Q: What does r²SCAN+rVV10 give for one CO molecule in amorphous As2Se3 (at one cell's bottleneck, centred 2.17 Å from the nearest atom of the undisturbed glass, closest contact C to Se 3.07 Å) (remark: not checked against measurements; a learned potential made the glass)?
A: The barrier to permeation (highest point of the easiest path through the glass, relative to the free gas) is 0.53 eV, the barrier to diffusion (highest point of the easiest path through the glass, relative to the lowest site) is 0.75 eV and the zero-point correction to the barrier to permeation is 0.03 eV.

Task: estimate the r²SCAN+rVV10 result for one He atom in La₂Si₂O₇ (amorphous) (at one cell's bottleneck, in a ring of 3 La, 2 Si and 5 O atoms, centred 1.85 Å from the nearest atom of the undisturbed glass, closest contact He to O 2.20 Å) (remark: not checked against measurements; a learned potential made the glass).
Answer: barrier to permeation (highest point of the easiest path through the glass, relative to the free gas) 0.58 eV, barrier to diffusion (highest point of the easiest path through the glass, relative to the lowest site) 0.56 eV and zero-point correction to the barrier to permeation 0.06 eV

Q: What does r²SCAN+rVV10 give for one Ar atom in Y₂Si₂O₇ (amorphous) (remark: not checked against measurements; a learned potential made the glass; in some cells one of the path's saddles is unconfirmed, so the barrier may be too low, or a lower path may be missing)?
A: The barrier to permeation (highest point of the easiest path through the glass, relative to the free gas, median over 5 cells) is 3.75 eV, the barrier to permeation with zero-point energy (highest point of the easiest path through the glass, relative to the free gas, median over 5 cells) is 3.78 eV, the barrier to diffusion (highest point of the easiest path through the glass, relative to the lowest site, median over 5 cells) is 3.16 eV and the barrier to diffusion with zero-point energy (highest point of the easiest path through the glass, relative to the lowest site, median over 5 cells) is 3.16 eV.

Task: estimate the rev-vdW-DF2 on r²SCAN+rVV10 geometries result for one Xe atom in fluorosilicate glass (SiOF) with 7 atomic percent fluorine (model composition Si₃₆F₈O₆₈) (at one cell's bottleneck, in a ring of 10 Si and 10 O atoms, centred 1.55 Å from the nearest atom of the undisturbed glass, closest contact Xe to F 2.80 Å) (remark: not checked against measurements; the glass is a bond-switching model).
Answer: barrier to permeation (highest point of the easiest path through the glass, relative to the free gas) 2.17 eV and barrier to diffusion (highest point of the easiest path through the glass, relative to the lowest site) 2.39 eV

Task: estimate the r²SCAN on r²SCAN+rVV10 geometries result for one Ne atom in Ga₂O₃ (amorphous) (remark: not checked against measurements; a learned potential made the glass; in some cells the barrier is only a lower bound for its path, or one of the path's saddles is unconfirmed, so the barrier may be too low, or a lower path may be missing).
Answer: barrier to permeation (highest point of the easiest path through the glass, relative to the free gas, median over 5 cells) 2.44 eV and barrier to diffusion (highest point of the easiest path through the glass, relative to the lowest site, median over 5 cells) 2.31 eV

Q: What does r²SCAN+rVV10 give for one Ar atom in Si₅₂N₅₆H₁₆ supercell representing Si-rich amorphous SiN:H with 13 at% H (at one cell's bottleneck, in a ring of 6 Si and 4 N atoms, centred 1.06 Å from the nearest atom of the undisturbed glass, closest contact Ar to H 2.13 Å) (remark: not checked against measurements; the glass is a bond-switching model)?
A: The barrier to permeation (highest point of the easiest path through the glass, relative to the free gas) is 5.41 eV, the barrier to diffusion (highest point of the easiest path through the glass, relative to the lowest site) is 5.09 eV and the zero-point correction to the barrier to permeation is 0.04 eV.

Q: What does r²SCAN on r²SCAN+rVV10 geometries give for one He atom in LaAlO₃ (amorphous) (at one cell's bottleneck, in a ring of 2 Al, 2 La and 4 O atoms, centred 1.79 Å from the nearest atom of the undisturbed glass, closest contact He to O 2.08 Å) (remark: not checked against measurements; a learned potential made the glass)?
A: The barrier to permeation (highest point of the easiest path through the glass, relative to the free gas) is 1.06 eV and the barrier to diffusion (highest point of the easiest path through the glass, relative to the lowest site) is 0.88 eV.

Q: What does PBE0-D3(BJ) on r²SCAN+rVV10 geometries give for one triplet O2 molecule in amorphous Si₄₄O₆₆ cell representing SiOₓ at x = 1.5 (at one cell's bottleneck, in a ring of 7 Si and 5 O atoms, centred 1.99 Å from the nearest atom of the undisturbed glass, closest contact O to O 2.43 Å) (remark: not checked against measurements; the glass is a bond-switching model; the search can miss sites where the gas takes an electron or reacts)?
A: The barrier to permeation (highest point of the easiest path through the glass, relative to the free gas) is 1.15 eV and the barrier to diffusion (highest point of the easiest path through the glass, relative to the lowest site) is 1.37 eV.

Q: What does PBE0-D3(BJ) on r²SCAN+rVV10 geometries give for one Ar atom in GeSe (amorphous) (at one cell's bottleneck, in a ring of 11 Ge and 5 Se atoms, centred 1.83 Å from the nearest atom of the undisturbed glass, closest contact Ar to Se 3.00 Å) (remark: not checked against measurements; a learned potential made the glass; the top is approximate, as no saddle converged)?
A: The barrier to permeation (highest point of the easiest path through the glass, relative to the free gas) is 1.45 eV and the barrier to diffusion (highest point of the easiest path through the glass, relative to the lowest site) is 1.26 eV.

Task: estimate the rev-vdW-DF2 on r²SCAN+rVV10 geometries result for one Ne atom in amorphous TiSi2O6 (at one cell's bottleneck, in a ring of 3 Ti, 4 Si and 7 O atoms, centred 2.04 Å from the nearest atom of the undisturbed glass, closest contact Ne to O 2.32 Å) (remark: not checked against measurements; a learned potential made the glass).
Answer: barrier to permeation (highest point of the easiest path through the glass, relative to the free gas) 0.49 eV and barrier to diffusion (highest point of the easiest path through the glass, relative to the lowest site) 0.60 eV

Task: estimate the PBE0-D3(BJ) on r²SCAN+rVV10 geometries result for one CO2 molecule in GeS₂ (amorphous) (at one cell's bottleneck, centred 2.67 Å from the nearest atom of the undisturbed glass, closest contact C to S 2.88 Å) (remark: not checked against measurements; a learned potential made the glass).
Answer: barrier to permeation (highest point of the easiest path through the glass, relative to the free gas) 0.23 eV and barrier to diffusion (highest point of the easiest path through the glass, relative to the lowest site) 0.51 eV

Task: estimate the r²SCAN+rVV10 result for one H2O molecule in borosilicate glass (Si₃₀B₈O₇₂ model, Si:B = 15:4) (at one cell's bottleneck, in a ring of 8 Si, 2 B and 10 O atoms, centred 2.21 Å from the nearest atom of the undisturbed glass, closest contact H to O 1.86 Å) (remark: not checked against measurements; the glass is a bond-switching model; a lower path may be missing).
Answer: barrier to permeation (highest point of the easiest path through the glass, relative to the free gas) 0.42 eV, barrier to diffusion (highest point of the easiest path through the glass, relative to the lowest site) 1.04 eV and zero-point correction to the barrier to permeation 0.10 eV

Q: What does rev-vdW-DF2 on r²SCAN+rVV10 geometries give for one NO molecule in porous organosilicate glass (SiCOH) with a CH3:Si ratio of 2:3 (Si₂₇C₁₈O₄₅H₅₄ model) (at one cell's bottleneck, centred 2.87 Å from the nearest atom of the undisturbed glass, closest contact O to H 2.82 Å) (remark: not checked against measurements; the glass is a bond-switching model; the search can miss sites where the gas takes an electron or reacts; a lower path may be missing; the top is approximate, as no saddle converged)?
A: The barrier to permeation (highest point of the easiest path through the glass, relative to the free gas) is -0.16 eV and the barrier to diffusion (highest point of the easiest path through the glass, relative to the lowest site) is 0.04 eV.

Task: estimate the r²SCAN on r²SCAN+rVV10 geometries result for one H2O molecule in GeSe₂ (amorphous) (remark: not checked against measurements; a learned potential made the glass; in some cells a lower path may be missing, or the top is approximate, as no saddle converged, or one of the path's saddles is unconfirmed, so the barrier may be too low).
Answer: barrier to permeation (highest point of the easiest path through the glass, relative to the free gas, median over 5 cells) 0.21 eV and barrier to diffusion (highest point of the easiest path through the glass, relative to the lowest site, median over 5 cells) 0.58 eV

Q: What does r²SCAN+rVV10 give for one N2 molecule in amorphous Si₄₀O₇₀ cell representing SiOₓ at x = 1.75 (at one cell's bottleneck, in a ring of 8 Si and 8 O atoms, centred 2.34 Å from the nearest atom of the undisturbed glass, closest contact N to O 2.64 Å) (remark: not checked against measurements; the glass is a bond-switching model)?
A: The barrier to permeation (highest point of the easiest path through the glass, relative to the free gas) is 0.28 eV, the barrier to diffusion (highest point of the easiest path through the glass, relative to the lowest site) is 0.59 eV and the zero-point correction to the barrier to permeation is 0.04 eV.

Task: estimate the r²SCAN on r²SCAN+rVV10 geometries result for one NH3 molecule in hydrogenated amorphous silicon carbon nitride (SiCN:H) with 21 at.% H (model composition Si₄₆N₃₂C₂₆H₂₈) (at one cell's bottleneck, in a ring of 7 Si, 2 C and 5 N atoms, centred 1.33 Å from the nearest atom of the undisturbed glass, closest contact H to H 1.70 Å) (remark: not checked against measurements; the glass is a bond-switching model; bonds of the glass change; for the intact gas, which may also react with the glass; counted from a lower form of the glass; a lower path may be missing).
Answer: barrier to permeation (highest point of the easiest path through the glass, relative to the free gas) 2.89 eV and barrier to diffusion (highest point of the easiest path through the glass, relative to the lowest site) 3.50 eV

Task: estimate the r²SCAN on r²SCAN+rVV10 geometries result for one He atom in MgSiO₃ (amorphous) (at one cell's bottleneck, in a ring of 1 Mg, 4 Si and 5 O atoms, centred 1.71 Å from the nearest atom of the undisturbed glass, closest contact He to O 2.12 Å) (remark: not checked against measurements; a learned potential made the glass).
Answer: barrier to permeation (highest point of the easiest path through the glass, relative to the free gas) 1.05 eV and barrier to diffusion (highest point of the easiest path through the glass, relative to the lowest site) 0.97 eV

Q: What does PBE0-D3(BJ) on r²SCAN+rVV10 geometries give for one He atom in WO₃ (amorphous) (at one cell's bottleneck, centred 4.13 Å from the nearest atom of the undisturbed glass, closest contact He to O 4.14 Å) (remark: not checked against measurements; a learned potential made the glass; its cells are open ones, with large voids; the barrier is only a lower bound for its path; a lower path may be missing; the top is approximate, as no saddle converged)?
A: The barrier to permeation (highest point of the easiest path through the glass, relative to the free gas) is -0.01 eV and the barrier to diffusion (highest point of the easiest path through the glass, relative to the lowest site) is 0.03 eV.

Q: What does rev-vdW-DF2 on r²SCAN+rVV10 geometries give for one H2O molecule in amorphous GeO2 (at one cell's bottleneck, centred 2.01 Å from the nearest atom of the undisturbed glass, closest contact H to O 1.93 Å) (remark: not checked against measurements; a learned potential made the glass; one of the path's saddles is unconfirmed, so the barrier may be too low; a lower path may be missing)?
A: The barrier to permeation (highest point of the easiest path through the glass, relative to the free gas) is 0.00 eV and the barrier to diffusion (highest point of the easiest path through the glass, relative to the lowest site) is 1.21 eV.